Simulation summary

| compound | space group | system | functional | remark | principal ²⁷Al hyperfine value (smallest in size) [MHz] | principal ²⁷Al hyperfine value (middle in size) [MHz] | principal ²⁷Al hyperfine value (largest in size) [MHz] |
|---|---|---|---|---|---|---|---|
| wurtzite aluminum nitride | - | substitutional Se on the N site ($\mathrm{Se_{N}}$), charge 0, spin 1/2, about Cs symmetry, nucleus: Al with 4 N at 1.86 to 1.90 Å, 4.96 Å from the atom with the most spin, mean of 2 alike | HSE06 | the isotropic part lacks core polarization | 38.1 | 38.2 | 42.8 |
| alpha-alumina | R$\bar{3}$c | C–Zn complex ($\mathrm{C_{Al}}$–$\mathrm{Zn_{Al}}$), charge +1, spin 1/2, about C1 symmetry, nucleus: Al with 6 O at 1.86 to 1.96 Å, 1.91 Å from the atom with the most spin | HSE06 | the isotropic part lacks core polarization | -13.9 | -17.0 | -17.2 |